Calculated properties

fluorinated bixbyite Y$_2$O$_3$(111), F areal density 3.1 × 10¹⁴ cm⁻², reaction Y* + F* + Al(CH3)3(g) → Y(CH3)* + AlF(CH3)2(g) at a top Y atom (originally bonded to 3 O and 3 F), surface area of 1.94 nm² per cell
functional: ωB97M-V//r²SCAN+rVV10
remark: not checked against measurements
reaction energy of the ligand's uptake: 0.86 eV

polar orthorhombic (Pca21) ZrO$_2$, monodomain (001) film at a biaxial strain of -3%, Voigt axes set with 1 on the long axis and 3 on the polarization vector counted from the fluorite structure
functional: DFT-r2SCAN
remark: not checked against measurements
piezoelectric constant e31: -0.72 C/m²
piezoelectric constant e32: -2.09 C/m²
piezoelectric constant e15: -0.01 C/m²
piezoelectric constant e24: 0.91 C/m²

amorphous InGaZnO4 of low density (5.24 g/cm³), H atom (neighbours Zn at 1.59 Å (which has 3 O), Zn at 1.71 Å (3 O); nearest O at 2.67 and 2.88 Å) at interstitial H (charge -1; as H on metal; nearest metals Zn at 1.6 Å, Zn at 1.7 Å, In at 3.3 Å, Zn at 3.4 Å and Zn at 3.4 Å)
functional: HSE06 on r²SCAN geometries
remark: such values missed their lab check, which had only other elements; a learned potential made the glass; usually not the lowest form at this charge
quadrupole coupling C_Q of ²H: 0.081 MHz
field-gradient asymmetry η: 0.32

Si$_{0.5}$Ge$_{0.5}$(100)-(2×1), initially with one Cl on each dimer atom, in which 1.6 Cl per nm² have been swapped for F, surface area of 1.23 nm² per cell
functional: r²SCAN+rVV10
remark: from a provisional projection; one random arrangement of the alloy
mean F-Si ICOHP (added F bonded to 1 Si): -8.29 eV
mean F-Si bond order ICOBI (added F bonded to 1 Si): 0.68

SiC (space group P63mc), 4H polytype, in biaxial tension in (0001), equal strains in the plane, free along its normal
functional: DFT-r2SCAN
distance between the Si-C neighbours that the load stretches most (at 22% biaxial strain): 2.249 Å
distance between the Si-C neighbours that the load stretches most (at 24% biaxial strain): 2.284 Å
distance between the Si-C neighbours that the load stretches most (at 26% biaxial strain): 2.318 Å

gaseous VBr, name: vanadium monobromide
functional: r²SCAN-D4//ωB97X-D3(BJ)
remark: not checked against measurements; a ground state's spin is unsure
adiabatic electron affinity: 0.91 eV
anion vertical detachment energy: 0.98 eV

a-Al$_2$O$_3$ slab with 7.2 surface OH per nm², reaction O-[C3H9Si]* + WCl5 → O-WCl4* + [C3H9Si]Cl at a full inhibitor layer of (dimethylamino)trimethylsilane (bound by SiMe3(NMe2) + H* → SiC3H9* + C2H7N; 2.7 per nm²), less one molecule per cell,, surface cell area 1.11 nm², p = 10 Pa
functional: transition-state theory on HSE06-D3(BJ)//r²SCAN+rVV10
remark: not checked against measurements; one patch of a glass that a learned potential made; the slab has a lower form; with estimated vibrations
log10 of the rate constant of the reaction from the adsorbed state in s⁻¹ (400 °C): 1.1

gaseous MoMeCl4⁻, triplet, anion of: tetrachloro(methyl)molybdenum
functional: ωB97X-D3(BJ)
zero-point energy: 1.102 eV

alpha-AlF$_3$ (01$\bar{1}$2), 5-fold coordinated site, ligand transfer F* + SiCl4 → Cl* + SiFCl3, which hands Cl to a top Al atom (originally bonded to 5 F), surface area of 1.92 nm² per cell
functional: r²SCAN+rVV10
remark: the ligand ends on another atom
Cl-Al distance in the product between the atoms that were meant to bond: 3.82 Å

diamond (carbon), Ti substitutional
functional: DD-RSH-CAM
remark: this method missed its lab check on levels
zero phonon line (hole capture at charge -1): 4.27 eV
relaxation energy (hole capture at charge -1): 0.20 eV
mean phonon energy (hole capture at charge -1): 66 meV
classical barrier to nonradiative capture (hole capture at charge -1): 20.20 eV
emission peak if radiative (hole capture at charge -1): 4.07 eV
emission width at 300 K (hole capture at charge -1): 0.30 eV

H_O in a-InGaO (In:Ga = 2:1)
functional: HISS
remark: a learned potential made the glass; not checked against measurements; leaves out sites that trap nothing; some of its traps are shallow in r2SCAN, and may ionise in a larger cell
standard deviation over sites of the transition level (+1/-1): 0.30 eV
standard deviation over sites of the transition level (+1/-1, after any downhill hop at each charge): 0.30 eV

Nb(110) with 3.3×10¹⁴ cm⁻² F adsorbed on the terrace, etch step *NbOF + *F → NbOF2(g) (the Nb is an adatom, and takes F from the terrace), surface area of 1.23 nm² per cell
functional: r²SCAN+rVV10
remark: the open-shell product is less sure
zero-point correction to the reaction energy (to the separated products): -0.02 eV

Ru (ruthenium) (space group P6$_3$/mmc), substitutional Al-Al pair on Ru sites, 96-site supercell, pair separation 4.36 Å, lattice-site separation 4.27 Å, 3 common host neighbors
functional: DFT-r2SCAN
remark: this method missed its lab check on indium's pairs in Cu and Ag; the interaction reaches far, so further shells and periodic images may matter
binding energy (positive if they attract): -0.360 eV

layered hexagonal (held flat) GaN with Lu on 8.33% of the cation sites, clamped to the wurtzite phase's (0001) plane at +3% biaxial strain, one quasi-random Ga44Lu4N48 cell
functional: r²SCAN+rVV10
remark: the same calculation in HSE06 missed its lab check
calculated band gap (counting any defect levels): 1.86 eV

gas-phase protolysis RuCp2 + HI → RuCpI + CpH
functional: ωB97M-V//ωB97X-D3(BJ)
Eckart tunneling factor at the highest transition state (100 °C): 1
Eckart tunneling factor at the highest transition state (200 °C): 1
Eckart tunneling factor at the highest transition state (300 °C): 1
Eckart tunneling factor at the highest transition state (400 °C): 1

gaseous SiFClBr, name: bromochlorofluorosilyl radical
functional: binary-encounter-Bethe (BEB) theory on Hartree-Fock orbitals with an ωB97M-V threshold
remark: not checked against measurements
electron-impact ionization rate coefficient (Maxwellian electrons, kT = 2 eV): 2.2e-16 m³/s
electron-impact ionization rate coefficient (Maxwellian electrons, kT = 3 eV): 1.9e-15 m³/s
electron-impact ionization rate coefficient (Maxwellian electrons, kT = 5 eV): 1.3e-14 m³/s
electron-impact ionization rate coefficient (Maxwellian electrons, kT = 10 eV): 6.9e-14 m³/s

the reaction PtCl2(CO)2* + H* → PtCl(CO)2* + HCl* on Si-terminated PtSi(011) (axes b < a < c)
functional: rev-vdW-DF2
remark: further bonds break past the saddle
Pt-Cl distance in the transition state (breaking bond): 3.04 Å
Cl-H distance in the transition state (forming bond): 1.55 Å
magnitude of the transition state's imaginary frequency (rigid slab): 656 cm-1
net Bader charge on the adsorbate in the transition state: -1.22 e
zero-point correction to the forward barrier: -0.11 eV

isolated neutral Y–Te diatomic system, lowest-energy electronic solution found, head-on encounter, energy as E$_{CM}$
functional: scalar-relativistic Hartree-Fock
remark: not checked against measurements
distance of closest approach (at 1000 eV): 0.704 Å
distance of closest approach (at 3000 eV): 0.4963 Å

amorphous SiCN:H dielectric whose H atomic fraction is 21% (represented by Si$_{46}$N$_{32}$C$_{26}$H$_{28}$), reaction Si-N + NH3 → Si-NH2 + H-N of one molecule with one Si-N bond, at one 1.79 Å bond picked for a low transition state and for a low product, with the attacked Si bonded to 1 H and 3 N, and the leaving N to 3 Si at angles of 89° and 120° to the bond
functional: r²SCAN+rVV10
remark: this method missed its lab check on reaction energies; the glass is a bond-switching model; this glass's gap and easiest reactions may be those of defects; the molecule falls apart with next to no barrier
reaction energy (from the free gas and the empty glass, negative if favourable): -1.17 eV

O vacancy in amorphous HfO$_2$ stack with Ru(0001) electrodes, 2.2 Å from the terminating plane of the electrode at interface 1, local bonding 3 Hf + 1 Ru, density per area 10.5×10¹³ cm⁻²
functional: DFT-r2SCAN
remark: one site in one model
number of Bader electrons that the electrode gains from the defect: 0.95
shortest distance across the vacancy, Ru-Hf: 3.15 Å

gas-phase reaction Al(Me-amd)(C2H5)2 → AlH(Me-amd)(C2H5) + C2H4, Me-amd: N,N'-dimethylacetamidinate
functional: CCSD(T)//PBE0-D3(BJ)
remark: the same calculation in ωB97M-V missed its lab check on main-group barriers
activation enthalpy at 298 K (one step): 204.6 kJ/mol

Pca2₁ ZrO$_2$ with 6.25% Ge on the cation sites, (111) thin film under -1% epitaxial strain, equal biaxial, one Zr$_{30}$Ge$_2$O$_{64}$ SQS supercell, single-domain, Cartesian 1 along the longest lattice vector of the polar cell, 3 along +P with fluorite as the zero of polarization
functional: DFT-PBEsol
remark: not checked against measurements
piezoelectric constant d33,f of a clamped film (along its normal): -6.42 pm/V

diamond cubic Si (space group Fd-3m), Ca on Si's site
functional: DFT-HSE06
distance from the Ca atom to its nearest neighbour, Si (charge -2): 2.74 Å
displacement of the Ca atom from the lattice site (charge -2): 1.07 Å

a free-standing (001) film of 6 cation layers cut from polar orthorhombic (Pca21) Hf0.5Zr0.5O2, polar axis c, Hf and Zr in alternate planes, at +3% biaxial strain, with 1 × (OH⁻ added on the positive face and H⁺ added on the negative face) per 28 Å² cell
functional: r²SCAN+rVV10
remark: not checked against measurements; includes the effect of the field from its faces' net charge; rough, as the bare film leaves this phase
energy change from the bare film (per pair of charges put on the faces, taking up H2O, negative if favorable): -0.830 eV

interstitial H near the interface of nitrided SiO2 on 4H-SiC(11-20), 3.8 Å into the amorphous SiO2 from interface 2, bonded to 1 N at charge +1, bonded to 1 Si at charge -1
functional: DFT-HSE06
remark: one site in one model; one charge is only metastable; its depth differs with its charge; this method missed its lab check; includes rebonding
mass-weighted displacement ΔQ between the charge states (+1/0): 5.6 amu^½ Å

FeSi-type PtGa, r2SCAN-optimized geometry
functional: LAK + Boltzmann transport with a constant relaxation time
remark: the same calculation in r2SCAN missed its lab check on Hall coefficients for a constant mean free path
ordinary weak-field Hall coefficient at 295 K (negative if electron-like): 7.01 ×10⁻¹⁰ m³/C

hexagonal lanthana (space group P$\bar{3}$m1), Mn dopant on a La site, global-minimum configuration found for each charge state
functional: DFT-HSE06
remark: not checked against measurements
relaxation volume (charge +2, Fermi level at the valence band top): 5.1 Å³
relaxation volume (charge +2, Fermi level at the conduction band bottom): 6.8 Å³

the gas-phase dissociative electron attachment e⁻ + SnH2(NH2)2 → SnH(NH2)2 + H⁻
functional: r²SCAN-D4//ωB97X-D3(BJ)
remark: not checked against measurements
thermochemical threshold energy at 0 K: 2.16 eV

bare Mo(110) slab, MoOCl4 adsorbed on a full inhibitor layer of 3-hexyne (bound by hexyne → C6H9* + ½ H2; 3.3 per nm²), surface cell area 1.54 nm², p = 10 Pa
functional: transition-state theory on r²SCAN+rVV10
remark: not checked against measurements; the adsorbed precursor is ionized, so this holds only at about one per cell; with estimated vibrations
log10 of the equilibrium fractional coverage by the intact molecule, ignoring reactions (400 °C): 0.0

bare NiAl(110), F atom (in CF; bonded to C) of reacted CF2 (split into CF (on Al and Ni) and F (on Al)), coverage 1.08 per nm²
functional: r²SCAN on r²SCAN+rVV10 geometries
remark: other products may be lower
Bader charge of F (ground state): -0.65 e
Bader charge of F (with the core hole, counting its charge): 0.00 e
adsorbate's gain of Bader electrons with the core hole (which overstates the charge transfer): 0.74

N$_2$O adsorbed on the clean InP(110) surface, adsorbed without dissociation, 0.68/nm²
functional: HSE06-D3//r²SCAN+rVV10
remark: the same calculation in r2SCAN+rVV10 missed its lab check; at best metastable, as a reacted form is lower in r2SCAN+rVV10
adsorption energy (negative if bound): -0.37 eV

bixbyite indium(III) oxide (space group Ia$\bar{3}$), Cu dopant on an In site, In site symmetry S$_6$, defect charge 0, unpaired e⁻: 2
functional: r²SCAN + T-matrix and Boltzmann transport
remark: this method missed its lab check; leaves out scattering by the defect's spin or reorientation
threshold defect concentration (lowering the lattice thermal conductivity at 300 K by 10%): 2.7e+20 cm⁻³